First-principles data

DFT (LDA) gives wurtzite boron nitride a relative energy E_rel (reference: P63/mmc structure) of -45.15 meV atom⁻¹.
DFT (PBE) predicts that zinc-blende hafnium(III) nitride (remark: doubtful: it includes the strain energy of another functional's geometry) has a relative energy E_rel (reference: P63/mmc structure) of 244.3 meV atom⁻¹.